Calculated properties

transition-state theory on optB88-vdW//r²SCAN+rVV10 run on Ru(0001) (clean surface), reaction Ru(C6H6)(chd) → C12H13Ru* + H* (by C-H scission; Ru(C6H6)(chd) = (benzene)(1,3-cyclohexadiene)ruthenium) at a full inhibitor layer of aniline (bound by aniline → C6H6N* + ½ H2; 1.9 per nm²), A = 1.57 nm², P = 10 Pa (remark: not checked against measurements; a spectator ligand has slipped on or left its metal; an unconfirmed saddle; assumes that the H is carried off; the top may be a constrained point on the way into the layer; with estimated vibrations) finished: log10 of the net rate per site in s⁻¹, ignoring competing reactions (150 °C) = 1.6, log10 of the net rate per site in s⁻¹, ignoring competing reactions (250 °C) = 1.0, log10 of the net rate per site in s⁻¹, ignoring competing reactions (350 °C) = 0.7
transition-state theory on ωB97M-V//r²SCAN+rVV10 run on methylated amorphous SiO2 (a model of SiOCH), with 2.8 Si-CH3 and 1.4 OH per nm², reaction O-H* + Ru(EtCp)2 → O-Ru(EtCp)* + EtCpH (Ru(EtCp)2 = bis(ethylcyclopentadienyl)ruthenium) at a full inhibitor layer of hexamethyldisilazane (bound by SiMe3(NHSiMe3) + H* → SiC3H9* + SiC3H11N; 0.7 per nm²), 1.45 nm² cell, gas at 10 Pa (remark: not checked against measurements; one patch of a glass that a learned potential made; the slab may have a lower form; with estimated vibrations) finished: log10 of the net rate per site in s⁻¹, ignoring competing reactions (150 °C) = -25.5, log10 of the net rate per site in s⁻¹, ignoring competing reactions (250 °C) = -19.9, log10 of the net rate per site in s⁻¹, ignoring competing reactions (350 °C) = -16.6
transition-state theory on rev-vdW-DF2//r²SCAN+rVV10 run on W(110) (clean surface), reaction Mo(NtBu)2(NMe2)2 → Mo(NtBu)(NMe2)2* + NtBu* (Mo(NtBu)2(NMe2)2 = bis(tert-butylimido)bis(dimethylamido)molybdenum) at a full inhibitor layer of butanal (bound by butanal → C4H7O* + ½ H2; 4.0 per nm²), less one molecule per cell,, A = 1.48 nm², P = 10 Pa (remark: not checked against measurements; a product has no bond to the surface, and might desorb; an unconfirmed saddle; its electronic state is in doubt; the product can fall back, so it assumes a further step that takes 1 s; with estimated vibrations) finished: log10 of the net rate per site in s⁻¹, ignoring competing reactions (150 °C) = -25.5, log10 of the net rate per site in s⁻¹, ignoring competing reactions (250 °C) = -22.8, log10 of the net rate per site in s⁻¹, ignoring competing reactions (350 °C) = -22.2
transition-state theory on rev-vdW-DF2//r²SCAN+rVV10 run on amorphous Al2O3 with 7.2 OH/nm², reaction [C4H9O3P]H* + Mo(NtBu)2(NMe2)2 → [C4H9O3P]Mo(NtBu)2(NMe2)* + HNMe2 (Mo(NtBu)2(NMe2)2 = bis(tert-butylimido)bis(dimethylamido)molybdenum) at a full inhibitor layer of butylphosphonic acid (bound by BuPO3H2 + OH* → PC4H10O3* + H2O; 5.4 per nm²), A = 1.11 nm², P = 10 Pa (remark: not checked against measurements; a chelated product may be lower; crowded by its periodic images; one patch of a glass that a learned potential made; the reference layer relaxed to a lower form; the slab has a lower form; with estimated vibrations) finished: log10 of the net rate per site in s⁻¹, ignoring competing reactions (150 °C) = -9.3, log10 of the net rate per site in s⁻¹, ignoring competing reactions (250 °C) = -8.2, log10 of the net rate per site in s⁻¹, ignoring competing reactions (350 °C) = -7.4
transition-state theory on r²SCAN+rVV10 run on non-crystalline Si3N4 with 4.3 surface NH2 and 4.3 surface NH per square nanometer, reaction N-H* + Zr(NMe2)4 → N-Zr(NMe2)3* + HNMe2 (Zr(NMe2)4 = tetrakis(dimethylamido)zirconium), A = 1.16 nm², P = 10 Pa (remark: this method missed its lab check on sticking probabilities; crowded by its periodic images; includes a surface proton's move; its edge-sharing tetrahedra may be unusually reactive; one patch of a glass that a learned potential made; the slab has a lower form) finished: log10 of the net rate per site in s⁻¹, ignoring competing reactions (150 °C) = 3.9, log10 of the net rate per site in s⁻¹, ignoring competing reactions (250 °C) = 2.5, log10 of the net rate per site in s⁻¹, ignoring competing reactions (350 °C) = 1.1, log10 of the net rate per site in s⁻¹, ignoring competing reactions (450 °C) = 0.1